Computed values

Q: What does HSE give for a molybdenum-on-gallium substitution in luzonite-type Ga3AlAs4 (ordered alloy) (remark: less sure for a partly filled d or f shell)?
A: The E(0/+) - E_VBM is 0.85 eV, the E_CBM - E(0/+) is 0.82 eV, the E(-/0) - E_VBM is 1.37 eV and the E_CBM - E(-/0) is 0.31 eV.

Q: What does HSE give for Cr on Y's site in YAG (Y3Al5O12) (space group Ia-3d) (remark: less sure for a partly filled d or f shell; the carriers may be the host's own; a charge may not be stable; the host's gap may be too narrow; this method missed its lab check)?
A: The E(+/2+) - E_VBM is 0.50 eV and the E_CBM - E(+/2+) is 5.79 eV.

Task: estimate the HISS result for Hf on Ga's site next to a vacancy of O in β-Ga2O3 (space group C2/m) (on the Ga site with 6 O neighbours at a mean 2.00 Å and the O site with 3 Ga neighbours at a mean 1.87 Å, net spin 1 μB at charge +2 and 0 μB at charge +1, in a metastable form at charge +2) (remark: one charge is never the lowest (negative U); the pair isn't bound at some charges; this method missed its lab check).
Answer: E(+/2+) - E_VBM 2.20 eV and E_CBM - E(+/2+) 3.19 eV

Q: What does G₀W₀@r²SCAN + r²SCAN relaxation energies give for Ru on Al's site in GaAl3P4 (space group P-43m) (an ordered alloy) (remark: less sure for a partly filled d or f shell; not converged with the cell's size; not checked against measurements)?
A: The E(0/+) - E_VBM is 1.27 eV.